Calculated properties

Crystal; Space group; Case; Theory; Remark; Interatomic separation r(Au-C) for the 4 C atoms closest to Au [Å]; Au–C stretching force constant for the 4 nearest C neighbors [eV/Å²]
3C-SiC; F-43m; Au on Si's site, neutral, 3 unpaired electrons; GGA-PBEsol; from a small supercell, whose images affect the defect strongly; 2.11; 7.2